Task: estimate the PBEsol result for HfCoNiSi3 (R3m) (+1% biaxial strain in the (0001) plane, other dimensions held).
Answer: density of states N(E) averaged over approximately E_F ± 0.2 eV 0.358 states/eV per atom, strain energy per atom 3.310 meV/atom and average of the two in-plane principal stresses (tension taken as positive) 3.649 GPa